La2LuScO6 (P-6m2) by PBEsol → lowest zone-center optical phonon frequency (negative if imaginary) 69.01 cm^-1, average high-frequency dielectric constant 4.347, n_∞ (orientational average) 2.085, optical anisotropy Δn (n_e − n_o) 0.008
ordered In0.25Ga0.75Se (P3m1) by SevenNet-0+D3(BJ) (machine-learned potential) → lowest zone-center optical phonon frequency (negative if imaginary) 18.45 cm^-1
ThSbSe (P4/nmm) by r²SCAN → lowest zone-center optical phonon frequency (negative if imaginary) 56.64 cm^-1
LiNiAl2 (Fm-3m), at 4 GPa by MACE-MPA-0 (machine-learned potential) → lowest zone-center optical phonon frequency (negative if imaginary) 223.6 cm^-1
SrB6 (Pm-3m) by PBEsol → lowest zone-center optical phonon frequency (negative if imaginary) 162.2 cm^-1
zinc-blende Sn0.5Si0.5, -4.5% (111) biaxial strain, out-of-plane dimension fixed by GFN1-xTB (tight binding) → lowest zone-center optical phonon frequency (negative if imaginary) 409.3 cm^-1
cubic WO3, (110) plane strained biaxially by +1.5% by PBEsol → lowest zone-center optical phonon frequency (negative if imaginary) -364.2 cm^-1
CdHgZn2S4 (Cm) by PBEsol → lowest zone-center optical phonon frequency (negative if imaginary) 29.53 cm^-1
NaYBiI (P4/mmm) by MACE-MPA-0 (machine-learned potential) → lowest zone-center optical phonon frequency (negative if imaginary) 47.03 cm^-1
ordered Al0.75In0.25As (P-43m) by PBE → lowest zone-center optical phonon frequency (negative if imaginary) 69.29 cm^-1, optical anisotropy Δn (n_e − n_o) 0.000
ScLaSi2O7 (C2) by MACE-MPA-0 (machine-learned potential) → lowest zone-center optical phonon frequency (negative if imaginary) 79.09 cm^-1
GaS, sheet, +6% uniaxial strain in its plane, at right angles to a shortest lattice vector, other dimensions held by PBE → lowest zone-center optical phonon frequency (negative if imaginary) 66.12 cm^-1